compound  space group  case  functional  remark  result
AlCo  Pm3̄m, No. 221  under uniaxial strain perpendicular to (100), in-plane lattice parameters fixed  r2SCAN  not checked against measurements; run without spin, though a magnetic state lies lower at the highest stress; in r2SCAN an instability sets in before the peak  ideal strength in uniaxial strain (first peak of the true stress) 41.7 GPa; engineering tensile strain at the peak stress 57 %; ratio of the ideal strength to the longitudinal modulus 0.120
InAs  F4̄3m, No. 216  under uniaxial strain perpendicular to (100), in-plane lattice parameters fixed  HSE06 on r2SCAN geometries  not checked against measurements  ideal strength in uniaxial strain (estimated at r2SCAN's peak strain) 16.0 GPa